crystal & system & theory & remark & result \\
\hline
thermal ALD of TaSi2 on Si-terminated TaSi2(10-12) from TaCl5, then Si2Cl6, then H2 & doses: 10 Pa for 2 s then 100 Pa for 10 s then 100 Pa for 10 s, with 5 s purges & a mean-field microkinetic model on r2SCAN+rVV10//rev-vdW-DF2 (worse than guessing on published processes) & this model missed its lab check; some by-products' volatility is assumed; no growth of TaSi2; that may be false, as this functional puts deposition too far uphill & net GPC (Si, 300 °C) 0.00 atoms/nm²; net GPC (Ta, 300 °C) 0.00 atoms/nm² \\
thermal ALD of WSi2 on Si-terminated tetragonal WSi2(112) from WCl6, then SiH3CH3 & doses: 10 Pa for 2 s then 100 Pa for 10 s, with 5 s purges & a mean-field microkinetic model on rev-vdW-DF2 (worse than guessing on published processes) & this model missed its lab check; some by-products' volatility is assumed; saturation is unsure, as dense layers rebuild the surface; no growth of WSi2, with solid C favoured; that may be false, as this functional puts deposition too far uphill; the amount may depend on the film's assumed reach & net GPC (Si, 300 °C) 0.00 atoms/nm²; net GPC (W, 300 °C) 0.00 atoms/nm² \\
TiSi2 thermal ALD with sequential TiI4 and Si2H6 pulses on Si-terminated C54-type TiSi2(111) & doses: 10 Pa for 2 s then 100 Pa for 10 s, with 5 s purges & a mean-field microkinetic model on optB88-vdW//rev-vdW-DF2 (worse than guessing on published processes) & this model missed its lab check; some by-products' volatility is assumed; saturation is unsure, as dense layers rebuild the surface; no growth of TiSi2; that may be false, as this functional puts deposition too far uphill & net GPC (Si, 200 °C) 0.076 atoms/nm²; net GPC (Ti, 200 °C) 0.038 atoms/nm²; net GPC (Si, 300 °C) 0.20 atoms/nm²; net GPC (Ti, 300 °C) 0.099 atoms/nm² \\